Ir3Co4Ag in Cm | DFT (PBEsol) | density of states within about 0.2 eV of the Fermi level: 1.032 states/eV per atom | spin polarisation near the Fermi level: -24.38 % | largest spin moment on one atom: 1.776 μB
KAgCrO4 in I-4 | PET-MAD-S 1.6 (machine-learned potential) (remark: doubtful: it relaxed to a cell whose proportions differ from the given one's by over 8%) | lowest optical phonon at the zone centre (negative if imaginary): 38.89 cm⁻¹
NbCo3Al2 in P4/mmm | DFT (PBEsol) | density: 7.445 g/cm³ | mean distance to the nearest neighbour: 2.473 Å | lattice constant a: 2.774 Å | lattice constant c: 9.380 Å | mean distance from the Nb site to its 8 nearest neighbours: 2.655 Å
SnB2ZrO6 in R-3 | DFT (PBEsol) | formation energy: -2.5 eV/atom
In2AlNAs2 in Imm2 | DFT (PBEsol) | lowest optical phonon at the zone centre (negative if imaginary): 43.05 cm⁻¹
TiNbNi2Zn2 in P-3m1 | RPA@r2SCAN | formation energy: -0.3 eV/atom
AgAuSn in F-43m | AM05 | formation energy: -0.1 eV/atom
LiGa3 in Cmmm, at the lattice parameters of ZnGa3 | DFT-LDA | density of states within about 0.2 eV of the Fermi level: 0.335 states/eV per atom | mean Fermi velocity: 11.64 10⁵ m/s
Cu2STe in R3m, at 1.5 GPa | MS1 | theoretical band gap: 0.0 eV
Ti2WRu3Si3 in Amm2 | r2SCAN meta-GGA | formation energy: -0.7 eV/atom
La2AgP2O in C2/m | DFT (PBEsol) (remark: doubtful: the gap is so narrow that the bands may be crossed or inverted) | theoretical band gap: 0.1 eV
Sn2STe in P4/mmm | DFT-LDA | volume: 27 Å³/atom